First-principles data

Crystal, Space group, System, Functional, Remark, Result
diamond cubic Si, Fd-3m, "interstitial Ta, charge +1, spin 1, about C3v symmetry, nucleus: Si with 4 Si at 2.35 to 2.44 Å and 1 Ta at 2.75 Å, 2.75 Å from the atom with the most spin, mean of 3 alike", r²SCAN on HSE06 geometries, the ground state is unsure; sensitive to the k-mesh, ∫(ρ↑ − ρ↓) dV over the atom's Voronoi cell 0.126 electrons
4H-SiC, P63mc, "Ti on Si's site next to a vacancy of Si, 4H polytype, charge -2, spin 1, on the hexagonal site of Si and the quasi-cubic site of Si, about Cs symmetry, nucleus: Si with 4 C at 1.83 to 1.91 Å, 1.83 Å from the atom with the most spin, mean of 2 alike, the 3rd highest in isotropic coupling's size of 3 such", HSE, -, ∫(ρ↑ − ρ↓) dV over the atom's Voronoi cell 0.010 electrons; s contribution to the site's PAW-sphere spin magnetisation -0.003 electrons; p-orbital spin population in the atom's PAW sphere -0.005 electrons; integrated d spin density inside the atomic PAW sphere 0.009 electrons